UPdSn [#194], (10$\bar{1}$0) facet, terminated by PdSn over 2 U by r2SCAN → moment within spheres of topmost atoms (U) 2.49 μB
CsTbP4O12 [P21], (10-1) surface, ending in half a plane of O over 2 O, half a plane of O and TbP by r2SCAN → outer atoms move out from slab middle (O) 0.38 Å
NbNi$_x$Cr$_{1-x}$P (x = 0.75) [#62], substitutionally disordered alloy by r2SCAN → volume 13.0 Å³/atom
LuHI$_2$ [#194] by r2SCAN+rVV10 → computed least direct gap 3.51 eV, computed band gap with spin-orbit coupling 3.00 eV
SrAu$_2$S$_2$ [#141], point defect V$_{S}$, in the growth that favours it most by r2SCAN+rVV10 with HSE06 band edges → formation energy with Fermi level in mid gap 1.80 eV
NiCr$_2$S$_4$ [#12], (30$\bar{1}$) facet, terminated by 2 S over NiCr$_2$ by r2SCAN → moment within spheres of topmost atoms (Cr) 2.58 μB, moment within spheres of topmost atoms (Ni) 1.18 μB
CaPd$_2$F$_{11}$ [#140], (112) facet, terminated by F over 2 F, 2 F and Pd by r2SCAN (remark: The work function lies outside the usual range, so it may be wrong) → tensile surface stress averaged over directions 1.1 N/m
GeSiO4 [P3121], N on O's site, site 6c at 0.13 0.72 0.79 by r2SCAN with HSE06 band edges → unpaired electrons (charge +1) 2, unpaired electrons (charge 0) 1, unpaired electrons (charge -1) 0.00
Ti3Sn7O20 [Cmmm], interstitial Ti, in the growth that favours it most by r2SCAN with HSE06 band edges (remark: further charges may be stable) → formation energy with Fermi level at valence band top (charge +4) -7.19 eV, formation energy with Fermi level at valence band top (charge +3) -4.88 eV, formation energy with Fermi level at valence band top (charge +2) -2.12 eV
CsSnSe3 [P-1], Se vacancy, site 2i at 0.19 0.62 0.61 by r2SCAN+rVV10 with HSE06 band edges (remark: further charges may be stable; From another starting structure this defect rearranged the whole cell, so a lower form exists, its energies are upper limits, and its levels may be wrong) → zero phonon line (hole capture at charge -1) 1.58 eV, relaxation energy (hole capture at charge -1) 0.53 eV, mean phonon energy (hole capture at charge -1) 14 meV, lower bound on the Huang Rhys factor (hole capture at charge -1) 37.9, classical barrier to nonradiative capture (hole capture at charge -1) 0.52 eV, emission peak if radiative (hole capture at charge -1) 1.05 eV
Li2TaNbO6 [P4mm] by r2SCAN → energy above hull 91 meV/atom, cohesive energy 6.24 eV/atom, density 5.13 g/cm³, formation energy with spin-orbit coupling -2.779 eV/atom
CuMg$_2$GaSe$_4$ [#121], point defect F$_{Se}$, in the growth that favours it most by r2SCAN with HSE06 band edges → formation energy with Fermi level at valence band top (charge +1) 0.46 eV, formation energy with Fermi level at valence band top (charge -1) 3.55 eV, formation energy with Fermi level at valence band top (charge -2) 6.74 eV